Computed values

formula  case  theory  remark  initial-state ΔBE(Ga 1s) vs. the Ga mean in the defect-free film [eV]  defect-induced initial-state shift in the Ga 1s binding energy of the same atom [eV]
indium gallium oxide (amorphous, 1 In per 5 Ga)  Ga atom (bonded to 4 O; 3.45 Å from the defect) at interstitial H (charge -1; as H on metal; nearest metals Ga at 1.5 Å, In at 2.3 Å, Ga at 2.3 Å, Ga at 3.5 Å and Ga at 3.5 Å)  r²SCAN  not checked against measurements; a learned potential made the glass; usually not the lowest form at this charge; includes a lasting rearrangement of the glass; without the cell's charged background, about 0.2 eV higher per unit of positive charge; with the core hole its sign may differ  0.10  -0.15
amorphous InGaZnO_x (In/Ga/Zn molar ratio 1/4/1)  Ga atom (neighbours O at 1.86, 1.86, 1.86 and 1.87 Å; nearest metal Ga at 2.86 Å; 2.34 Å from the defect) at an O vacancy (charge +2; the missing O was bonded to 1 In and 3 Ga; nearest metals Ga at 2.1 Å, Ga at 2.2 Å, Ga at 2.3 Å, In at 2.5 Å and Ga at 3.1 Å)  r²SCAN  not checked against measurements; a learned potential made the glass; includes a lasting rearrangement of the glass; without the cell's charged background, about 0.2 eV higher per unit of positive charge; with the core hole its sign may differ  0.49  0.36
indium gallium oxide (amorphous, 1 In per 2 Ga)  Ga atom (bonded to 4 O; 3.52 Å from the defect) at an O vacancy (charge 0; the missing O was bonded to 1 In and 2 Ga; nearest metals Ga at 1.2 Å, In at 2.2 Å, Ga at 2.6 Å, Ga at 2.8 Å and Ga at 3.5 Å)  r²SCAN  not checked against measurements; a learned potential made the glass; with the core hole its sign may differ  -0.24  0.01
gallium zinc oxide (amorphous, 1 Ga per 1 Zn)  Ga atom (bonded to 4 O; 2.50 Å from the defect) at an O vacancy (charge 0; the missing O was bonded to 2 Ga and 1 Zn; nearest metals Zn at 1.5 Å, Ga at 1.6 Å, Ga at 2.5 Å, Zn at 3.0 Å and Ga at 3.3 Å)  r²SCAN  not checked against measurements; a learned potential made the glass; with the core hole its sign may differ  0.37  0.19